Relaxed structures from a DFT study of the C vacancy at the C core of the 30° Shockley partial in SiC (F-43m)

They can include metastable forms and reference structures, such as a clean host or a free molecule. Learned potentials proposed many of the starting structures, and made any amorphous part.

The defect in the dipole's cell (C287Si288, charge +1, net moment 1 μB), relaxed in r2SCAN:
575
Lattice="16.4965 -15.1155 0.7512 15.6266 15.1155 -0.6638 0 0 12.3218" pbc="T T T"
C 9.609 7.228 -0.273
Si 20.34 5.349 -0.165
C 20.322 7.232 -0.169
Si 11.406 7.854 -0.189
Si 22.091 7.868 -0.224
C 11.426 9.748 -0.167
C 16.849 2.197 -0.057
Si 13.265 2.822 -0.095
Si 18.616 2.831 -0.08
C 13.217 4.707 -0.144
C 18.571 4.715 -0.123
Si 15.002 5.336 -0.122
C 14.987 7.223 -0.131
Si 16.768 7.85 -0.126
C 16.778 9.739 -0.1
Si 13.222 10.371 -0.105
Si 18.555 10.363 -0.119
C 18.594 12.254 -0.064
Si 11.609 0.306 0.028
C 13.273 12.262 -0.033
Si 15.072 12.897 -0.012
C 9.843 -0.354 0.082
Si 9.962 -2.233 0.213
Si 20.632 -2.188 0.177
C 22.521 -5.335 0.317
C 24.323 -2.76 0.334
Si 8.222 -4.754 0.382
Si 24.316 -4.681 0.387
C 8.209 -2.862 0.379
C 6.456 -5.372 0.46
Si 4.739 -2.244 0.544
Si 26.151 -2.173 0.655
C 4.892 -0.352 0.691
Si 3.126 0.31 0.762
C 31.694 -0.322 0.852
Si 29.935 0.318 0.901
C 3.263 2.199 0.92
C 26.306 -0.285 0.957
Si 5.073 2.808 0.977
Si 26.524 2.896 1.138
C 5.109 4.7 1.065
C 26.545 4.769 1.17
Si 6.908 5.317 1.187
Si 8.71 7.873 1.24
C 8.723 2.103 1.319
C 24.753 2.35 1.258
C 10.508 4.682 1.327
Si 22.993 5.391 1.288
C 22.981 7.264 1.297
Si 10.552 2.788 1.383
Si 21.271 2.846 1.401
C 15.9 4.709 1.426
C 21.235 4.731 1.366
Si 12.308 5.325 1.38
Si 17.677 5.339 1.417
C 12.3 7.218 1.365
C 17.659 7.226 1.41
Si 14.091 7.848 1.406
Si 19.434 7.852 1.383
C 14.107 9.74 1.434
C 19.435 9.741 1.407
C 23.088 -0.309 1.49
Si 19.598 0.32 1.548
C 14.17 2.193 1.467
C 19.514 2.205 1.464
Si 15.947 2.824 1.47
Si 15.894 10.368 1.451
C 15.942 12.26 1.513
Si 17.729 12.892 1.503
C 12.488 -0.327 1.593
C 17.841 -0.318 1.578
Si 8.938 0.243 1.596
Si 14.263 0.309 1.567
Si 24.729 0.529 1.592
C 14.408 -12.902 1.696
Si 16.19 -12.272 1.676
C 16.234 -10.383 1.734
Si 18.019 -9.756 1.745
C 14.445 -5.347 1.748
Si 16.22 -4.72 1.735
C 16.17 -2.834 1.682
Si 12.598 -2.212 1.693
Si 17.941 -2.203 1.68
Si 12.691 -9.736 1.78
C 12.69 -7.854 1.796
C 18.033 -7.866 1.765
Si 14.465 -7.232 1.764
Si 19.821 -7.24 1.801
C 19.812 -5.349 1.78
Si 10.883 -4.729 1.808
Si 21.599 -4.712 1.828
C 10.836 -2.843 1.764
C 21.557 -2.823 1.762
Si 23.335 -2.158 1.785
C 23.418 -7.89 1.918
Si 9.129 -7.234 1.893
C 9.111 -5.35 1.903
Si 7.339 -2.249 1.946
C 25.221 -5.332 1.964
Si 5.581 -4.76 2.022
Si 27.027 -4.726 2.113
C 5.589 -2.862 2.067
C 27.068 -2.833 2.19
Si 28.886 -2.216 2.266
C 2.224 -0.328 2.279
Si 5.785 0.248 2.268
Si 0.459 0.314 2.326
C 29.035 -0.321 2.419
Si 27.299 0.325 2.506
C 5.998 2.129 2.528
C 27.381 2.226 2.647
Si 25.659 5.389 2.73
Si 7.809 2.75 2.801
Si 23.89 2.949 2.826
C 7.811 4.659 2.767
C 23.876 4.803 2.816
Si 9.604 5.319 2.842
C 9.608 7.224 2.807
C 22.163 2.226 2.941
C 13.214 4.702 2.937
Si 20.341 5.348 2.914
C 14.985 7.221 2.949
C 20.323 7.231 2.911
Si 11.403 7.853 2.892
Si 22.092 7.866 2.857
C 11.421 9.749 2.914
Si 22.223 0.333 3.04
C 11.469 2.175 2.962
C 16.851 2.197 3.021
Si 13.261 2.817 2.988
Si 18.617 2.83 2.998
C 18.572 4.715 2.956
Si 15 5.333 2.959
Si 16.767 7.849 2.955
C 16.776 9.738 2.981
Si 13.217 10.371 2.977
Si 18.553 10.362 2.967
C 13.263 12.263 3.049
C 18.591 12.254 3.023
C 15.178 -0.321 3.113
C 20.485 -0.31 3.116
Si 11.574 0.298 3.117
Si 16.938 0.311 3.101
Si 15.06 12.897 3.068
C 17.071 -12.906 3.204
Si 18.864 -12.277 3.217
C 13.503 -2.839 3.232
C 18.853 -2.833 3.245
Si 15.268 -2.207 3.207
C 9.763 -0.36 3.201
Si 13.531 -12.265 3.254
C 13.568 -10.375 3.304
C 18.91 -10.388 3.285
Si 20.705 -9.767 3.341
Si 15.347 -9.749 3.282
C 15.355 -7.861 3.301
Si 11.801 -7.234 3.346
Si 17.136 -7.235 3.301
C 11.781 -5.354 3.333
C 17.12 -5.348 3.284
Si 13.551 -4.724 3.287
Si 18.902 -4.72 3.302
Si 9.948 -2.234 3.317
Si 20.629 -2.194 3.262
C 10.028 -7.857 3.405
C 20.724 -7.87 3.355
Si 22.518 -7.24 3.43
C 22.523 -5.331 3.396
C 24.332 -2.75 3.41
C 6.455 -5.371 3.543
Si 8.216 -4.744 3.463
Si 24.319 -4.677 3.466
C 8.185 -2.824 3.485
Si 4.741 -2.248 3.661
Si 26.18 -2.185 3.732
C 4.905 -0.356 3.786
Si 3.119 0.309 3.837
C 31.667 -0.322 3.931
C 26.421 -0.316 4.049
Si 29.912 0.318 3.988
Si 24.774 0.528 3.957
C 3.259 2.197 3.999
Si 5.068 2.807 4.074
C 5.106 4.702 4.135
Si 26.538 2.903 4.222
C 26.55 4.773 4.249
C 24.782 2.343 4.343
Si 6.906 5.32 4.268
Si 8.708 7.874 4.32
C 8.746 2.124 4.415
C 10.515 4.69 4.41
C 21.233 4.729 4.446
Si 22.991 5.389 4.375
C 12.301 7.22 4.445
C 22.981 7.257 4.378
C 14.178 2.193 4.544
C 19.51 2.205 4.544
Si 10.55 2.797 4.472
Si 15.951 2.824 4.549
Si 21.267 2.846 4.484
C 15.901 4.709 4.505
Si 12.31 5.329 4.462
Si 17.676 5.337 4.497
C 17.656 7.221 4.49
Si 14.091 7.849 4.486
Si 19.43 7.845 4.465
C 14.105 9.739 4.513
C 19.426 9.726 4.49
Si 15.89 10.367 4.531
C 12.523 -0.331 4.648
C 23.196 -0.273 4.596
Si 14.28 0.308 4.633
Si 19.587 0.319 4.637
C 15.932 12.258 4.591
Si 17.712 12.893 4.583
C 17.833 -0.319 4.66
C 14.399 -12.901 4.776
Si 16.183 -12.27 4.756
C 16.231 -10.381 4.813
Si 18.017 -9.752 4.825
C 18.033 -7.862 4.845
Si 14.465 -7.231 4.845
C 14.445 -5.346 4.829
Si 16.219 -4.72 4.816
C 10.859 -2.863 4.83
C 16.169 -2.834 4.763
C 21.573 -2.81 4.842
Si 12.612 -2.216 4.764
Si 17.939 -2.203 4.761
Si 8.911 0.259 4.817
Si 12.693 -9.734 4.861
C 12.691 -7.854 4.877
Si 19.821 -7.236 4.881
C 19.815 -5.343 4.86
Si 10.891 -4.744 4.88
Si 21.604 -4.704 4.908
Si 23.363 -2.14 4.872
C 23.416 -7.888 4.997
Si 9.136 -7.255 4.959
C 9.127 -5.387 4.957
C 25.219 -5.331 5.044
Si 5.569 -4.774 5.112
Si 7.329 -2.3 5.123
Si 27.025 -4.727 5.198
C 5.573 -2.905 5.166
C 27.062 -2.834 5.283
C 2.191 -0.325 5.343
Si 28.878 -2.209 5.354
Si 0.442 0.317 5.395
Si 5.709 0.293 5.412
C 29.01 -0.314 5.52
Si 27.252 0.338 5.606
C 5.955 2.176 5.62
C 7.331 -0.493 5.689
C 27.379 2.233 5.734
C 7.807 4.673 5.847
Si 25.656 5.384 5.812
Si 7.798 2.763 5.874
Si 23.896 2.905 5.895
C 23.88 4.777 5.892
Si 9.605 5.325 5.921
C 9.608 7.23 5.887
Si 22.091 7.855 5.937
C 11.5 2.185 6.037
C 22.159 2.225 6.017
C 13.223 4.71 6.017
C 18.571 4.713 6.037
Si 15.004 5.337 6.039
Si 20.34 5.344 5.995
C 14.986 7.223 6.03
C 20.321 7.224 5.991
Si 16.766 7.849 6.035
Si 11.405 7.855 5.972
C 11.424 9.748 5.994
Si 18.545 10.359 6.045
Si 22.257 0.343 6.103
C 16.852 2.197 6.102
Si 13.274 2.826 6.065
Si 18.617 2.829 6.08
C 16.77 9.735 6.061
Si 13.219 10.371 6.056
C 18.566 12.246 6.1
C 13.267 12.262 6.128
Si 15.062 12.898 6.15
C 9.974 -0.367 6.246
C 15.176 -0.32 6.197
C 20.5 -0.304 6.18
Si 11.669 0.3 6.185
Si 16.936 0.311 6.184
C 17.062 -12.904 6.281
Si 13.528 -12.265 6.339
Si 18.856 -12.272 6.298
C 13.504 -2.838 6.316
C 18.855 -2.83 6.324
Si 15.268 -2.205 6.289
Si 20.632 -2.188 6.338
C 13.567 -10.374 6.387
C 18.907 -10.384 6.362
Si 20.702 -9.767 6.42
Si 15.346 -9.748 6.364
C 15.355 -7.86 6.382
C 20.723 -7.87 6.434
Si 11.799 -7.236 6.429
Si 17.136 -7.234 6.382
C 11.78 -5.355 6.417
C 17.12 -5.346 6.365
Si 13.55 -4.723 6.369
Si 18.903 -4.718 6.382
Si 9.99 -2.257 6.38
C 10.025 -7.859 6.489
Si 22.516 -7.239 6.51
C 22.52 -5.332 6.477
Si 8.254 -4.824 6.528
Si 24.316 -4.68 6.548
C 8.276 -3.002 6.521
C 24.323 -2.759 6.494
C 6.464 -5.395 6.619
Si 4.7 -2.236 6.725
Si 26.151 -2.172 6.815
C 4.73 -0.34 6.849
Si 3.042 0.32 6.923
C 31.678 -0.321 7.014
C 26.308 -0.284 7.119
Si 29.926 0.319 7.063
C 3.236 2.211 7.083
Si 5.056 2.823 7.149
C 5.099 4.714 7.223
Si 26.524 2.896 7.301
C 26.544 4.77 7.335
Si 6.904 5.326 7.348
C 7.373 -0.506 7.434
C 24.752 2.349 7.42
Si 22.993 5.384 7.449
Si 8.709 7.877 7.4
C 8.789 2.146 7.467
Si 10.571 2.815 7.537
C 10.527 4.704 7.485
C 21.234 4.727 7.527
Si 12.316 5.337 7.54
C 12.305 7.227 7.525
C 22.983 7.252 7.458
Si 19.432 7.847 7.542
C 14.183 2.197 7.627
C 19.513 2.204 7.625
Si 15.954 2.827 7.631
Si 21.27 2.844 7.563
C 15.904 4.711 7.586
Si 17.678 5.339 7.577
C 17.658 7.223 7.57
Si 14.093 7.852 7.567
C 14.106 9.742 7.595
C 19.431 9.729 7.564
Si 15.89 10.368 7.612
C 17.84 -0.318 7.741
C 23.088 -0.308 7.652
Si 9.012 0.27 7.7
Si 14.289 0.311 7.729
Si 19.598 0.319 7.71
C 15.931 12.259 7.676
Si 17.712 12.894 7.665
Si 16.183 -12.27 7.838
C 16.17 -2.833 7.845
Si 17.941 -2.203 7.842
C 12.541 -0.325 7.753
Si 24.729 0.529 7.754
C 14.402 -12.901 7.857
C 16.231 -10.38 7.895
Si 18.016 -9.752 7.907
Si 12.69 -9.736 7.943
C 18.032 -7.863 7.926
Si 14.464 -7.231 7.927
C 14.444 -5.346 7.912
C 19.811 -5.347 7.94
Si 16.219 -4.719 7.897
C 10.865 -2.86 7.923
C 21.556 -2.822 7.923
Si 12.617 -2.211 7.854
Si 23.334 -2.158 7.946
C 12.689 -7.854 7.96
Si 19.82 -7.238 7.962
Si 10.892 -4.742 7.969
Si 21.598 -4.711 7.989
Si 7.364 -2.316 7.999
C 23.416 -7.883 8.078
Si 9.138 -7.258 8.054
C 9.133 -5.397 8.06
C 25.221 -5.329 8.125
Si 5.575 -4.768 8.174
C 5.591 -2.894 8.206
Si 27.027 -4.724 8.274
Si 5.8 0.27 8.297
C 27.068 -2.832 8.352
Si 28.885 -2.215 8.429
C 2.18 -0.326 8.449
Si 0.437 0.318 8.495
C 29.035 -0.321 8.585
Si 27.3 0.325 8.67
C 5.994 2.151 8.673
C 27.38 2.227 8.811
Si 7.821 2.759 8.927
C 7.815 4.671 8.92
Si 25.659 5.391 8.899
Si 23.89 2.949 8.989
C 23.875 4.803 8.98
Si 9.61 5.329 8.996
C 9.61 7.232 8.967
Si 22.093 7.863 9.013
C 11.492 2.19 9.117
C 22.163 2.226 9.103
Si 13.272 2.825 9.145
C 13.222 4.711 9.097
C 18.573 4.715 9.117
Si 15.005 5.338 9.119
Si 20.342 5.347 9.075
C 14.989 7.225 9.11
C 20.323 7.229 9.071
Si 11.406 7.858 9.052
Si 16.769 7.851 9.115
C 16.777 9.739 9.14
C 11.423 9.753 9.075
Si 13.219 10.373 9.138
Si 18.556 10.363 9.12
Si 22.223 0.333 9.202
C 16.853 2.197 9.184
Si 18.617 2.83 9.16
C 13.264 12.265 9.213
C 18.596 12.255 9.172
Si 15.062 12.898 9.233
C 9.86 -0.344 9.299
C 15.181 -0.319 9.286
C 20.484 -0.31 9.278
Si 11.616 0.307 9.257
Si 16.94 0.312 9.269
C 17.06 -12.903 9.367
Si 13.53 -12.265 9.418
Si 18.853 -12.271 9.379
C 18.906 -10.382 9.448
Si 15.347 -9.749 9.445
C 17.12 -5.347 9.447
C 13.506 -2.837 9.402
C 18.853 -2.832 9.408
Si 9.959 -2.228 9.447
Si 15.269 -2.205 9.374
Si 20.629 -2.194 9.424
C 13.568 -10.375 9.468
Si 20.701 -9.761 9.503
C 15.355 -7.86 9.464
C 20.723 -7.866 9.517
Si 11.8 -7.232 9.514
Si 17.136 -7.234 9.464
C 11.781 -5.352 9.503
Si 13.551 -4.721 9.453
Si 18.902 -4.72 9.464
C 10.027 -7.855 9.58
Si 22.517 -7.237 9.591
C 22.523 -5.329 9.558
Si 8.229 -4.76 9.595
Si 24.319 -4.676 9.627
C 8.212 -2.875 9.57
C 24.332 -2.749 9.572
C 6.459 -5.379 9.694
Si 4.753 -2.244 9.782
Si 26.181 -2.184 9.894
C 4.908 -0.349 9.877
Si 3.134 0.309 9.974
C 31.67 -0.322 10.107
Si 24.775 0.528 10.12
C 26.422 -0.316 10.212
Si 29.914 0.318 10.158
C 3.262 2.2 10.152
Si 5.074 2.811 10.208
C 5.107 4.706 10.295
Si 26.538 2.904 10.386
C 26.55 4.775 10.416
Si 6.908 5.32 10.423
C 8.773 2.158 10.548
C 24.782 2.344 10.506
Si 22.992 5.394 10.538
C 22.98 7.265 10.542
Si 8.71 7.875 10.48
Si 10.562 2.817 10.615
Si 21.267 2.848 10.646
C 10.524 4.704 10.566
C 21.233 4.732 10.608
Si 12.315 5.337 10.619
C 12.306 7.226 10.605
Si 19.431 7.847 10.622
Si 14.095 7.853 10.647
C 19.429 9.728 10.645
C 14.175 2.195 10.709
C 19.51 2.206 10.706
Si 15.95 2.825 10.712
C 15.902 4.71 10.667
Si 17.677 5.338 10.658
C 17.657 7.222 10.651
C 14.111 9.743 10.675
Si 15.897 10.37 10.691
Si 17.734 12.894 10.737
C 12.504 -0.325 10.826
C 17.833 -0.318 10.826
C 23.197 -0.272 10.757
Si 8.96 0.298 10.795
Si 14.271 0.31 10.805
Si 19.587 0.32 10.8
C 15.946 12.261 10.752
C 14.399 -12.901 10.94
Si 16.183 -12.271 10.92
C 16.168 -2.834 10.928
Si 12.603 -2.21 10.93
Si 17.939 -2.203 10.925
C 16.231 -10.381 10.977
Si 18.017 -9.752 10.989
Si 12.694 -9.733 11.025
C 12.691 -7.852 11.042
C 18.033 -7.862 11.008
Si 14.466 -7.23 11.009
Si 19.822 -7.236 11.044
C 14.444 -5.345 10.994
C 19.816 -5.343 11.022
Si 10.884 -4.729 11.045
Si 16.219 -4.719 10.979
C 10.843 -2.846 10.994
C 21.574 -2.809 11.003
Si 23.364 -2.14 11.034
Si 9.128 -7.233 11.132
C 9.111 -5.349 11.135
Si 21.605 -4.704 11.07
Si 7.338 -2.304 11.147
C 7.364 -0.483 11.143
C 23.418 -7.887 11.158
C 25.22 -5.33 11.206
Si 5.57 -4.771 11.256
C 5.583 -2.903 11.297
Si 27.026 -4.726 11.36
C 27.063 -2.833 11.445
Si 28.88 -2.209 11.517
C 2.242 -0.325 11.511
Si 5.775 0.304 11.492
Si 0.471 0.315 11.563
C 29.011 -0.315 11.686
Si 27.253 0.338 11.769
C 5.973 2.174 11.764
C 27.38 2.232 11.896
Si 7.798 2.757 12.008
C 7.812 4.666 12.005
Si 25.655 5.392 11.975
Si 23.896 2.908 12.057
C 23.879 4.783 12.054
Si 9.605 5.323 12.077
C 11.478 2.183 12.199
C 22.16 2.227 12.178
C 20.501 -0.304 12.342
Si 16.931 0.311 12.349
Si 22.257 0.344 12.264
C 17.074 -12.906 12.443
C 15.165 -0.32 12.365
Si 13.53 -12.265 12.501
Si 18.868 -12.279 12.454
C 13.569 -10.375 12.548
C 18.912 -10.389 12.526
Si 15.348 -9.749 12.526
C 15.356 -7.861 12.544
Si 17.137 -7.235 12.544
C 17.122 -5.347 12.527
Si 13.546 -4.72 12.532
Si 18.904 -4.719 12.543
C 13.494 -2.834 12.48
C 18.856 -2.831 12.485
Si 15.262 -2.205 12.453
Si 20.707 -9.772 12.58
C 20.725 -7.874 12.598
Si 11.797 -7.229 12.592
C 11.773 -5.346 12.581
C 10.021 -7.844 12.655
Si 22.518 -7.242 12.671
